[ωB97M-V/SMD//B3LYP-D4] OH⁻ attack on Si(OCH3)2(CH2CH2CH3)-OCH3 in aqueous solution with Si–O bond cleavage, explicit solvation by 3 further H2O, 1 mol dm⁻³ etchant, by an associative mechanism (remark: this method missed its lab check): Gibbs energy of the reactant complex relative to the separated reactants (25 °C) = 36.2 kJ/mol, Gibbs energy of the first transition state relative to the separated reactants (Si-O forms, 25 °C) = 78.5 kJ/mol, Gibbs energy of the intermediate relative to the separated reactants (adduct, 25 °C) = 31.8 kJ/mol, Gibbs energy of the second transition state relative to the separated reactants (Si-O breaks and H transfer, 25 °C) = 55.9 kJ/mol, Gibbs energy of the product complex relative to the separated reactants (25 °C) = -4.5 kJ/mol
[PBE0-D3(BJ)/SMD//B3LYP-D4] aqueous oxidation of the Si-Si bond of SiH2-SiH2 in the ring SiH2(SiH2)4 (a cluster model of amorphous silicon) by HO2⁻, reactants plus 3 explicit H2O, etchant conc. 1 M, multistep oxidative route (remark: this method missed its lab check): Gibbs energy of the reactant complex relative to the separated reactants (25 °C) = 22.9 kJ/mol, Gibbs energy of the first transition state relative to the separated reactants (Si-O forms, 25 °C) = 31.1 kJ/mol, Gibbs energy of the intermediate relative to the separated reactants (adduct, 25 °C) = 17.8 kJ/mol, Gibbs energy of the second transition state relative to the separated reactants (Si-O forms, Si-Si breaks, O-O breaks and H transfer, 25 °C) = 45.0 kJ/mol, Gibbs energy of the product complex relative to the separated reactants (25 °C) = -473.6 kJ/mol
[DLPNO-CCSD(T)/CBS//B3LYP-D4 plus ωB97M-V/SMD solvation] aqueous cleavage of the Ga-N bond of [Ga(OH)3-NH2]⁻ (a cluster model of GaN in an alkali) by F⁻, 3 additional explicit water molecules, 1 M etchant, pathway in which the metal first binds the incoming group (remark: this method missed its lab check; continuum solvation is poor at so high a charge; includes the metal's uptake of water; the metal may hold too few waters): Gibbs energy of the reactant complex relative to the separated reactants (25 °C) = 22.6 kJ/mol, Gibbs energy of the first transition state relative to the separated reactants (Ga-F forms, 25 °C) = 58.8 kJ/mol, Gibbs energy of the intermediate relative to the separated reactants (with the bond whole and a new group other than water on the metal, 25 °C) = 42.4 kJ/mol, Gibbs energy of the second transition state relative to the separated reactants (Ga-N breaks, 25 °C) = 44.6 kJ/mol, Gibbs energy of the product complex relative to the separated reactants (25 °C) = 28.5 kJ/mol
[ωB97M-V/SMD//B3LYP-D4] aqueous cleavage of the Si-O bond of Si(OH)-O at a corner of the prism Si6O9, on the edge between its two triangles, whose other corners bear H (a cluster model of SiO2) by water, neat H₂O, associative path, 3 added explicit H₂O (remark: this method missed its lab check): Gibbs energy of the reactant complex relative to the separated reactants (25 °C) = 15.6 kJ/mol, Gibbs energy of the first transition state relative to the separated reactants (Si-O forms, 25 °C) = 46.0 kJ/mol, Gibbs energy of the first intermediate relative to the separated reactants (adduct, 25 °C) = 42.3 kJ/mol, Gibbs energy of the second intermediate relative to the separated reactants (adduct, 25 °C) = 78.1 kJ/mol, Gibbs energy of the third transition state relative to the separated reactants (Si-O breaks and 2 H transfers, 25 °C) = 96.3 kJ/mol, Gibbs energy of the product complex relative to the separated reactants (25 °C) = 13.2 kJ/mol
[DLPNO-CCSD(T)/CBS//B3LYP-D4 plus ωB97M-V/SMD solvation] the aqueous cleavage of the Si-O bond of Si(OSiH3)(OH)2-OSiH3 (a cluster model of SiO2) by water, 3 further explicit waters, in pure water, associative path (remark: this method missed its lab check): Gibbs energy of the reactant complex relative to the separated reactants (25 °C) = 15.2 kJ/mol, Gibbs energy of the first intermediate relative to the separated reactants (adduct, 25 °C) = 58.4 kJ/mol, Gibbs energy of the second intermediate relative to the separated reactants (adduct, 25 °C) = 99.4 kJ/mol, Gibbs energy of the third intermediate relative to the separated reactants (adduct, 25 °C) = 85.6 kJ/mol, Gibbs energy of the product complex relative to the separated reactants (25 °C) = 30.6 kJ/mol
[ωB97M-V/SMD//B3LYP-D4] F⁻-induced Ge–Si bond scission in the SiGe model cluster GeH3-SiH3 in water, adduct-free direct pathway, 1 M etchant, 3 added explicit waters (remark: this method missed its lab check): Gibbs energy of the reactant complex relative to the separated reactants (25 °C) = 33.6 kJ/mol, Gibbs energy of the first intermediate relative to the separated reactants (with the bond broken and a new group on the center, 25 °C) = 159.3 kJ/mol, Gibbs energy of the second intermediate relative to the separated reactants (with the bond broken and a new group on the center, 25 °C) = 154.3 kJ/mol, Gibbs energy of the third transition state relative to the separated reactants (H transfer, 25 °C) = 162.4 kJ/mol, Gibbs energy of the product complex relative to the separated reactants (25 °C) = 39.2 kJ/mol
[r²SCAN-D4/SMD//B3LYP-D4] the aqueous cleavage of the Si-O bond of Si(CH3)3-OSi(OH)3 (a cluster model of a silylated oxide or low-k film) by F⁻ with NH4⁺, 3 further explicit waters, etchant at 1 mol/L, its parts already together, associative path (remark: this method missed its lab check): Gibbs energy of the reactant complex relative to the separated reactants (25 °C) = 7.0 kJ/mol, Gibbs energy of the first transition state relative to the separated reactants (Si-F forms, 25 °C) = 78.4 kJ/mol, Gibbs energy of the intermediate relative to the separated reactants (adduct, 25 °C) = 75.8 kJ/mol, Gibbs energy of the second transition state relative to the separated reactants (Si-O breaks, 25 °C) = 85.9 kJ/mol, Gibbs energy of the product complex relative to the separated reactants (25 °C) = 31.7 kJ/mol
[r²SCAN-D4/SMD//B3LYP-D4] the aqueous cleavage of the Si-Si bond of SiH(SiH3)2-SiH3 (a cluster model of silicon) by H2F3⁻, 3 further explicit waters, etchant at 1 mol/L, associative path (remark: this method missed its lab check): Gibbs energy of the reactant complex relative to the separated reactants (25 °C) = 30.7 kJ/mol, Gibbs energy of the first transition state relative to the separated reactants (Si-F forms and 3 H transfers, 25 °C) = 70.8 kJ/mol, Gibbs energy of the intermediate relative to the separated reactants (adduct, 25 °C) = 66.5 kJ/mol, Gibbs energy of the second transition state relative to the separated reactants (Si-Si breaks and 2 H transfers, 25 °C) = 110.4 kJ/mol, Gibbs energy of the product complex relative to the separated reactants (25 °C) = -27.5 kJ/mol
[ωB97M-V/SMD//B3LYP-D4] the aqueous cleavage of the Si-N bond of Si(NH2)2(OH)-NHSiH3 (a cluster model of silicon nitride) by HF with H3PO4, 3 further explicit waters, etchant at 1 mol/L, its parts already together, associative path (remark: this method missed its lab check): Gibbs energy of the reactant complex relative to the separated reactants (25 °C) = 9.2 kJ/mol, Gibbs energy of the first intermediate relative to the separated reactants (adduct, 25 °C) = -77.8 kJ/mol, Gibbs energy of the second transition state relative to the separated reactants (Si-O forms, 25 °C) = -50.9 kJ/mol, Gibbs energy of the second intermediate relative to the separated reactants (adduct, 25 °C) = -67.2 kJ/mol, Gibbs energy of the third intermediate relative to the separated reactants (adduct, 25 °C) = -104.5 kJ/mol, Gibbs energy of the fourth transition state relative to the separated reactants (Si-N breaks, 25 °C) = -80.0 kJ/mol
[LC-ωPBE-D3(BJ)/SMD//B3LYP-D4] Si-N bond breaking in silicon nitride (modeled by the cluster Si(OH)3-N(SiH3)2) by an aqueous etchant of HF plus H3PO4, associative route in 1 M pre-associated etchant with 3 extra explicit solvent waters (remark: this method missed its lab check): Gibbs energy of the reactant complex relative to the separated reactants (25 °C) = 20.3 kJ/mol, Gibbs energy of the first transition state relative to the separated reactants (Si-F forms, 25 °C) = 59.3 kJ/mol, Gibbs energy of the first intermediate relative to the separated reactants (adduct, 25 °C) = 38.9 kJ/mol, Gibbs energy of the second transition state relative to the separated reactants (2 H transfers, 25 °C) = 40.6 kJ/mol, Gibbs energy of the second intermediate relative to the separated reactants (adduct, 25 °C) = 29.5 kJ/mol, Gibbs energy of the third transition state relative to the separated reactants (H transfer, 25 °C) = 46.2 kJ/mol
[r²SCAN-D4/SMD//B3LYP-D4] aqueous cleavage of the Si-O bond of Si(CH3)-O at a corner of the cage Si4O6, whose other corners bear H (a cluster model of a low-k organosilicate) by H3PO4, explicit solvation by 3 further H2O, 1 mol dm⁻³ etchant, by an associative mechanism (remark: this method missed its lab check): Gibbs energy of the reactant complex relative to the separated reactants (25 °C) = 27.4 kJ/mol, Gibbs energy of the intermediate relative to the separated reactants (adduct, 25 °C) = 60.6 kJ/mol, Gibbs energy of the second transition state relative to the separated reactants (Si-O breaks and 2 H transfers, 25 °C) = 62.4 kJ/mol, Gibbs energy of the product complex relative to the separated reactants (25 °C) = -56.7 kJ/mol
[LC-ωPBE-D3(BJ)/SMD//B3LYP-D4] wet-chemical Si-H bond oxidation by aqueous H2O2 in a Si(SiH3)(SnH3)(OH)-H cluster representing SiGeSn, 3 additional explicit water molecules, 1 M etchant, single-step oxidation (remark: this method missed its lab check): Gibbs energy of the reactant complex relative to the separated reactants (25 °C) = 19.2 kJ/mol, Gibbs energy of the transition state relative to the separated reactants (Si-O forms, H-O forms, Si-H breaks, O-O breaks and 3 H transfers, 25 °C) = 184.4 kJ/mol, Gibbs energy of the product complex relative to the separated reactants (25 °C) = -421.9 kJ/mol